* Mo₂Rb₃Cl₉ (P6₃/mmc): r2SCAN+U+rVV10 F_vib(50 K) 26 meV per atom, F_vib(100 K) 20 meV per atom, F_vib(200 K) -5 meV per atom, F_vib(298 K) -41 meV per atom, F_vib(600 K) -195 meV per atom, F_vib(1000 K) -458 meV per atom
* MnAl12 (Im-3): r2SCAN meta-GGA F_vib(50 K) 45 meV per atom, F_vib(100 K) 43 meV per atom, F_vib(200 K) 33 meV per atom, F_vib(298 K) 13 meV per atom, F_vib(600 K) -90 meV per atom, F_vib(1000 K) -285 meV per atom
* PtZnF₆ (P3̄1c): r2SCAN meta-GGA F_vib(50 K) 56 meV per atom, F_vib(100 K) 53 meV per atom, F_vib(200 K) 42 meV per atom, F_vib(298 K) 22 meV per atom, F_vib(600 K) -78 meV per atom, F_vib(1000 K) -267 meV per atom
* Zn₂SiF₈ (C2/m): r2SCAN meta-GGA F_vib(50 K) 63 meV per atom, F_vib(100 K) 61 meV per atom, F_vib(200 K) 51 meV per atom, F_vib(298 K) 33 meV per atom, F_vib(600 K) -57 meV per atom, F_vib(1000 K) -234 meV per atom
* In₂SrSe₄ (Cccm): r2SCAN+rVV10 F_vib(50 K) 22 meV per atom, F_vib(100 K) 16 meV per atom, F_vib(200 K) -10 meV per atom, F_vib(298 K) -47 meV per atom, F_vib(600 K) -206 meV per atom, F_vib(1000 K) -477 meV per atom
* CoZnSrF₆ (P3̄1c): r2SCAN+U F_vib(50 K) 44 meV per atom, F_vib(100 K) 42 meV per atom, F_vib(200 K) 28 meV per atom, F_vib(298 K) 4 meV per atom, F_vib(600 K) -108 meV per atom, F_vib(1000 K) -315 meV per atom
* CuGaSnSe4 (I-4): r2SCAN+rVV10 F_vib(50 K) 27 meV per atom, F_vib(100 K) 21 meV per atom, F_vib(200 K) -2 meV per atom, F_vib(298 K) -36 meV per atom, F_vib(600 K) -183 meV per atom, F_vib(1000 K) -438 meV per atom
* DyCu4Al8 (I4/mmm): r2SCAN meta-GGA F_vib(50 K) 40 meV per atom, F_vib(100 K) 38 meV per atom, F_vib(200 K) 24 meV per atom, F_vib(298 K) 1 meV per atom, F_vib(600 K) -113 meV per atom, F_vib(1000 K) -322 meV per atom
* Eu2BN2Br (R-3m): r2SCAN meta-GGA F_vib(50 K) 61 meV per atom, F_vib(100 K) 57 meV per atom, F_vib(200 K) 38 meV per atom, F_vib(298 K) 11 meV per atom, F_vib(600 K) -111 meV per atom, F_vib(1000 K) -327 meV per atom
* α-diboron trioxide (P3₁21): r2SCAN meta-GGA F_vib(50 K) 133 meV per atom, F_vib(100 K) 132 meV per atom, F_vib(200 K) 128 meV per atom, F_vib(298 K) 119 meV per atom, F_vib(600 K) 67 meV per atom, F_vib(1000 K) -47 meV per atom
* TaGaBa₄O₈ (Cmmm): r2SCAN meta-GGA F_vib(50 K) 50 meV per atom, F_vib(100 K) 47 meV per atom, F_vib(200 K) 34 meV per atom, F_vib(298 K) 11 meV per atom, F_vib(600 K) -96 meV per atom, F_vib(1000 K) -297 meV per atom
* K2LiCoH6 (P-3m1): r2SCAN meta-GGA F_vib(50 K) 136 meV per atom, F_vib(100 K) 135 meV per atom, F_vib(200 K) 126 meV per atom, F_vib(298 K) 113 meV per atom, F_vib(600 K) 49 meV per atom, F_vib(1000 K) -80 meV per atom
* stannite copper cadmium germanium sulfide: r2SCAN meta-GGA F_vib(50 K) 36 meV per atom, F_vib(100 K) 32 meV per atom, F_vib(200 K) 14 meV per atom, F_vib(298 K) -14 meV per atom, F_vib(600 K) -143 meV per atom, F_vib(1000 K) -373 meV per atom
* AuRbCsSb (P2₁/m): r2SCAN+rVV10 F_vib(50 K) 10 meV per atom, F_vib(100 K) -2 meV per atom, F_vib(200 K) -42 meV per atom, F_vib(298 K) -95 meV per atom, F_vib(600 K) -300 meV per atom, F_vib(1000 K) -632 meV per atom
* MnZr₄P₆O₂₄ (R3̄): r2SCAN+U F_vib(50 K) 90 meV per atom, F_vib(100 K) 89 meV per atom, F_vib(200 K) 81 meV per atom, F_vib(298 K) 66 meV per atom, F_vib(600 K) -10 meV per atom, F_vib(1000 K) -163 meV per atom
* orthorhombic lanthanum disulphide: r2SCAN meta-GGA F_vib(50 K) 34 meV per atom, F_vib(100 K) 31 meV per atom, F_vib(200 K) 14 meV per atom, F_vib(298 K) -14 meV per atom, F_vib(600 K) -142 meV per atom, F_vib(1000 K) -370 meV per atom
* Al₂YGe₂ (P3̄m1): r2SCAN meta-GGA F_vib(50 K) 35 meV per atom, F_vib(100 K) 32 meV per atom, F_vib(200 K) 16 meV per atom, F_vib(298 K) -11 meV per atom, F_vib(600 K) -136 meV per atom, F_vib(1000 K) -361 meV per atom
* B11 AuTi (P4/nmm): r2SCAN meta-GGA F_vib(50 K) 29 meV per atom, F_vib(100 K) 25 meV per atom, F_vib(200 K) 4 meV per atom, F_vib(298 K) -27 meV per atom, F_vib(600 K) -167 meV per atom, F_vib(1000 K) -412 meV per atom
* GaScMgO₄ (Imma): r2SCAN meta-GGA F_vib(50 K) 72 meV per atom, F_vib(100 K) 72 meV per atom, F_vib(200 K) 66 meV per atom, F_vib(298 K) 53 meV per atom, F_vib(600 K) -20 meV per atom, F_vib(1000 K) -172 meV per atom
* RuGaFeO₆ (P3̄1c): r2SCAN+U F_vib(50 K) 69 meV per atom, F_vib(100 K) 68 meV per atom, F_vib(200 K) 60 meV per atom, F_vib(298 K) 46 meV per atom, F_vib(600 K) -34 meV per atom, F_vib(1000 K) -195 meV per atom
* half-Heusler BiNiMg: r2SCAN meta-GGA F_vib(50 K) 28 meV per atom, F_vib(100 K) 23 meV per atom, F_vib(200 K) 2 meV per atom, F_vib(298 K) -30 meV per atom, F_vib(600 K) -172 meV per atom, F_vib(1000 K) -420 meV per atom
* ZnZr₃N (Cmcm): r2SCAN meta-GGA F_vib(50 K) 42 meV per atom, F_vib(100 K) 40 meV per atom, F_vib(200 K) 25 meV per atom, F_vib(298 K) 1 meV per atom, F_vib(600 K) -114 meV per atom, F_vib(1000 K) -325 meV per atom
* MnAuO3 (P21/m): r2SCAN+U F_vib(50 K) 69 meV per atom, F_vib(100 K) 67 meV per atom, F_vib(200 K) 58 meV per atom, F_vib(298 K) 41 meV per atom, F_vib(600 K) -45 meV per atom, F_vib(1000 K) -214 meV per atom
* copper(I) tetrathiomolybdate (P4̄2m): r2SCAN+rVV10 F_vib(50 K) 42 meV per atom, F_vib(100 K) 39 meV per atom, F_vib(200 K) 23 meV per atom, F_vib(298 K) -2 meV per atom, F_vib(600 K) -120 meV per atom, F_vib(1000 K) -335 meV per atom